Calculated properties

According to RPBE, NV (Fm-3m) (in tension along [110], other stresses relaxed) (remark: in r2SCAN the structure is unstable, or nearly so, even before it's strained) has a σ_true (tension, ε = 45%) of 46.5 GPa. According to r2SCAN meta-GGA, a periodically ordered alloy containing 1 P_Cu per 16 Cu lattice sites in Cu (Fm-3m) (neutral Cu15P cell of symmetry Im-3m, in tension along [110], other stresses relaxed) has a σ_true (tension, ε = 1%) of 1.26 GPa, a σ_true (tension, ε = 2.5%) of 2.76 GPa, a σ_true (tension, ε = 5%) of 4.24 GPa, a σ_true (tension, ε = 6.2%) of 4.53 GPa, a σ_true (tension, ε = 7.5%) of 4.56 GPa and a σ_true (tension, ε = 8.8%) of 4.46 GPa. At the DFT (PBEsol) level, Pt2Si (I4/mmm) (in tension along [001], other stresses relaxed) shows a σ_true (tension, ε = 1%) of 1.63 GPa, a σ_true (tension, ε = 2.5%) of 4.13 GPa, a σ_true (tension, ε = 5%) of 8.07 GPa, a σ_true (tension, ε = 7.5%) of 11.5 GPa, a σ_true (tension, ε = 10%) of 14.9 GPa and a σ_true (tension, ε = 12.5%) of 18.1 GPa. According to r2SCAN meta-GGA, an ordered alloy with Zn on 1 of 16 Ge sites in Ge (Fd-3m) (neutral Ge15Zn cell of symmetry F-43m, in tension along [111], other stresses relaxed) has a σ_true (tension, ε = 1%) of 1.16 GPa, a σ_true (tension, ε = 2.5%) of 2.72 GPa, a σ_true (tension, ε = 5%) of 5.14 GPa, a σ_true (tension, ε = 7.5%) of 7.56 GPa, a σ_true (tension, ε = 10%) of 9.85 GPa and a σ_true (tension, ε = 12.5%) of 11.7 GPa. According to r2SCAN meta-GGA, WC (P-6m2) (WC-type structure, in uniaxial strain normal to (11-20), lateral lattice held) has a σ_true (tension, ε = 18%) of 71.7 GPa, a σ_true (tension, ε = 21%) of 75.3 GPa, a σ_true (tension, ε = 24%) of 77.5 GPa, a σ_true (tension, ε = 27%) of 78.3 GPa, a σ_true (tension, ε = 30%) of 78.0 GPa and a σ_true (tension, ε = 33%) of 76.8 GPa. According to RPBE, Al3Ti (I4/mmm) (D022 structure, in tension along [110], other stresses relaxed) has a σ_true (tension, ε = 1%) of 2.35 GPa, a σ_true (tension, ε = 2.5%) of 5.45 GPa, a σ_true (tension, ε = 5%) of 9.68 GPa, a σ_true (tension, ε = 7.5%) of 12.9 GPa, a σ_true (tension, ε = 10%) of 15.3 GPa and a σ_true (tension, ε = 12.5%) of 16.9 GPa. According to r2SCAN meta-GGA, a periodically ordered alloy containing 1 B_Al per 4 Al lattice sites in AlN (P63mc) (wurtzite structure, neutral Al3BN4 cell of symmetry Cm, B fills whole (0001) planes, in tension along [0001], other stresses relaxed) (remark: the cell distorts with no load, and only one orientation of that was followed; B has broken a bond, so the cell is no longer wurtzite) has a σ_true (tension, ε = 1%) of 4.33 GPa, a σ_true (tension, ε = 2.5%) of 11.1 GPa, a σ_true (tension, ε = 5%) of 22.2 GPa, a σ_true (tension, ε = 7.5%) of 32.5 GPa, a σ_true (tension, ε = 10%) of 41.4 GPa and a σ_true (tension, ε = 12.5%) of 48.6 GPa. According to DFT (PBEsol), Al2Pt (Fm-3m) (fluorite-type structure, under a constant hydrostatic pressure of 4 GPa, in tension along [111], other stresses relaxed, stress and strain counted from the hydrostatic state) has a σ_true (tension, ε = 1%) of 1.30 GPa, a σ_true (tension, ε = 2.5%) of 3.05 GPa, a σ_true (tension, ε = 5%) of 5.93 GPa, a σ_true (tension, ε = 7.5%) of 8.53 GPa, a σ_true (tension, ε = 10%) of 10.6 GPa and a σ_true (tension, ε = 12.5%) of 12.1 GPa. According to r2SCAN meta-GGA, IrO2 (P42/mnm) (rutile-type structure, in tension along [001], other stresses relaxed) (remark: run without spin, though a magnetic state lies lower at the highest stress; past the first instability in r2SCAN) has a σ_true (tension, ε = 15%) of 64.8 GPa, a σ_true (tension, ε = 17.5%) of 65.1 GPa and a σ_true (tension, ε = 20%) of 62.8 GPa. At the RPBE level, CSi (F-43m) (in uniaxial strain normal to (100), lateral lattice held) (remark: past the first instability in r2SCAN) shows a σ_true (tension, ε = 33%) of 83.3 GPa, a σ_true (tension, ε = 36%) of 83.2 GPa and a σ_true (tension, ε = 39%) of 81.0 GPa. According to r2SCAN meta-GGA, AlAs (F-43m) (under a constant hydrostatic pressure of 8 GPa, in tension along [100], other stresses relaxed, stress and strain counted from the hydrostatic state) (remark: past the first instability in r2SCAN) has a σ_true (tension, ε = 22.5%) of 25.8 GPa, a σ_true (tension, ε = 25%) of 28.5 GPa, a σ_true (tension, ε = 27.5%) of 30.6 GPa, a σ_true (tension, ε = 30%) of 31.6 GPa, a σ_true (tension, ε = 32.5%) of 31.3 GPa and a σ_true (tension, ε = 35%) of 28.7 GPa. At the r2SCAN meta-GGA level, NiSi (Pnma) (MnP-type structure, axes b < a < c, in uniaxial strain normal to (010), lateral lattice held) (remark: not well converged with the k-mesh, so an early peak may not be real; past the first instability in r2SCAN) shows a σ_true (tension, ε = 37.5%) of 36.5 GPa.